First-principles data

Q: What does DFT-r2SCAN give for intermetallic Mg₄PdAg₂Au [R-3m]?
A: The absorption of a small sphere in water (400 to 700 nm) is 17 μm²/μm³ and the absorption of a small sphere in water (700 to 1350 nm) is 2.2 μm²/μm³.

Task: estimate the r2SCAN+rVV10 result for Sr₈P₅Te [I-4].
Answer: field gradient Vzz (Te) 4.96 ×10²¹ V/m² and field gradient's asymmetry (Te) 0.00

Q: What does DFT-r2SCAN give for Y₂ScMgO (yttrium scandium magnesium oxide) [P4/mmm]?
A: The energy of formation is -1.30 eV/atom.

Q: What does r2SCAN+U give for TlFe(SO₄)₂ [R-3]?
A: The Curie Weiss temperature is -24 K.

Task: estimate the DFT-r2SCAN result for Pd3Cd2In [Cmmm].
Answer: unscreened plasma energy of free electrons 7.37 eV, least unscreened plasma energy over polarisations 7.32 eV, lowest plasmon 10.48 eV, plasmonic quality −ε1/ε2 at 633 nm 1.6, sunlight absorbed by an opaque piece 26 % and daylight through a 10 nm film 54 %

Task: estimate the DFT-r2SCAN result for intermetallic Sc₅Ir₄Au [P4/mmm].
Answer: shear modulus 72.9 GPa, Young's modulus 190 GPa, Poisson ratio 0.30, density 11.5 g/cm³, hydrostatic bulk modulus 161 GPa and universal anisotropy index 0.05

Task: estimate the DFT-r2SCAN result for MgNi5As3 [Cmcm].
Answer: energy of formation -0.30 eV/atom

Q: What does DFT-r2SCAN give for EuNiGe3 [I4mm]?
A: The volume is 18.4 Å³/atom.

Q: What does DFT-r2SCAN give for intermetallic Hf₄In₅Al [P4/m]?
A: The interband ε2 (3 eV) is 20 and the interband ε2 (5 eV) is 10.

Q: What does r2SCAN+U give for SrV₃O₇ (strontium vanadium oxide) [Pmmn]?
A: The mean Bader basin volume (Sr) is 17.1 Å³, the mean Bader basin volume (V) is 8.0 Å³ and the mean Bader basin volume (O) is 15.5 Å³.

Task: estimate the DFT-r2SCAN result for TiNi2Ru [P4/mmm].
Answer: permittivity at 633 nm (ε1) 4.7 and permittivity at 633 nm (ε2) 47

Task: estimate the DFT-r2SCAN result for ZrRh₆Ge₃P [P-6m2].
Answer: unscreened plasma energy of free electrons 3.05 eV, lowest plasmon 21.05 eV, sunlight absorbed by an opaque piece 47 %, daylight through a 10 nm film 18 %, width of hyperbolic range 0.00 eV and mean interband ε2 from 800 to 2500 nm 24